an intermediate of the gas-phase oxidative addition IrCp(CO) + SiH2Cl2 → IrH(SiHCl2)Cp(CO) (triplet, with both the old and the new bonds, off the path) was studied in PBE0-D3(BJ)//ωB97X-D3(BJ) (remark: not checked against measurements; strong spin-orbit coupling is left out), where its H − H(separated reactants) at 298 K equals -28.4 kJ/mol.